Computed values

Calculations on the (100) surface of YCo2AlC (Cmcm) (7.6 Å film) with r²SCAN yield a vacuum work function of 4.19 eV.
Calculations on the (11-20) surface of RbBrF6 (R-3m) (7.8 Å film) with TASK yield a conduction band minimum below the vacuum level of 3.55 eV.
With MACE-MPA-0+D3(BJ) (machine-learned potential), we obtain for HfZrCl₄ (Pm) (remark: doubtful: it relaxed to a cell whose proportions differ from the given one's by over 8%) an atomic volume of 22.8 Å3/atom.
Calculations on Zr₆IrSb₂ (P-62m) with optB88-vdW (remark: doubtful: it includes the strain energy of another functional's geometry) yield a formation energy per atom of -0.70 eV per atom.
Calculations on La6As3BiSb2 (C2/m) with PBEsol yield an avg. distance from Bi to its 6 NNs of 3.171 Å and an avg. distance from Sb to its 6 NNs of 3.146 Å.
Calculations on MnAl₂Ga (P4₂/mnm) with r²SCAN (remark: doubtful: it includes the strain energy of another functional's geometry) yield a mixing enthalpy with respect to P42/mnm MnGa₃ and P42/mnm MnAl₃ of -18.82 meV atom⁻¹.
With r²SCAN, we obtain for the (101) surface of Pd2AgCu3 (P4/mmm) (8.5 Å film) a density of states within about 0.2 eV of the Fermi energy of 0.308 states/eV per atom.
Calculations on a neutral K vacancy in K2PtTe2 (C2/m) (35-atom cell) with r²SCAN-L yield a theoretical largest energy gap near the Fermi level of 0.924 eV and a theoretical HOMO-LUMO gap of 0.000 eV.
Calculations on the RbIrPoO₆ (11-20) surface (P312) (5.5 Å film) with mBEEF yield a magnetization M of 0.00 μB/atom.
With PBEsol, we obtain for the Zr₃NbPd₂ (101) surface (P4/mmm) (12.7 Å film) a vacuum work function of 3.97 eV.
Calculations on SrS₂O₆ (R3) with r²SCAN (remark: doubtful: it includes the strain energy of another functional's geometry) yield a formation energy per atom of -1.90 eV per atom.
With LDA, we obtain for Ga₂SeS (Cm) a mixing enthalpy with respect to R3m GaSe and R3m GaS of 4.106 meV atom⁻¹.
With SOGGA, we obtain for C substituting for B in YRh3B2 (P6/mmm) (1 in 12) a density of states within about 0.4 eV of the Fermi energy of 0.381 states/eV per atom.
Calculations on Sc₃Si₅ (P31m) with r²SCAN+D3(BJ) (remark: doubtful: the average over energy may be far from the value at the Fermi level itself, and can even change the other way) yield a density of states within about 0.4 eV of the Fermi energy of 0.333 states/eV per atom.
Calculations on La₂Ru₄Al₃InB₂ (I4mm) with PET-MAD-S 1.6 (machine-learned potential) yield a bulk modulus B0 of 118 GPa.
With LDA, we obtain for the Pb₂O₃ (001) surface (P2₁/c) (14.4 Å film) an ionization potential (IP) of 5.91 eV.
Calculations on the (10-11) surface of V2S3 (R-3c) (9.3 Å film) with r²SCAN yield a surface energy γ of 0.90 J/m².
Calculations on a (11-20)-oriented film of AuSnAs (about 8 Å thick (on the ordered crystal's own axes), with Hg for the outermost Au) with r²SCAN yield a density of states within about 0.2 eV of the Fermi energy of 0.365 states/eV per atom.
Calculations on Al incorporated on the Mg sublattice in MgIrP (Pnma) (1 in 8) with r²SCAN+SOC yield a density of states within about 0.4 eV of the Fermi energy of 0.296 states/eV per atom.
With HISS, we obtain for the PdNiF₆ (11-20) surface (R-3) (7.4 Å film) an ionization potential (IP) of 11.22 eV.
Calculations on LiScIrSb (F-43m) with vdW-DF3-opt2 yield a directional harmonic mean hole mass ⟨1/mh*⟩⁻¹ of 0.317 m₀.
With r²SCAN, we obtain for Cd₂ZnSSe₂ (Cmc2₁) a unit cell dimension a of 12.57 Å, a lattice constant b of 7.200 Å and a unit cell dimension c of 6.739 Å.
Calculations on Zn incorporated on the Pt sublattice (next to 8 Pt and 4 Rh) in Rh₃Pt₅ (I4/mmm) (20% Zn) with PBEsol yield a density of states within about 0.4 eV of the Fermi energy of 1.060 states/eV per atom.
Calculations on KCr3S5 (C2/m) with SCAN+rVV10 (remark: not the ground state) yield a maximum local spin moment of 2.991 μB.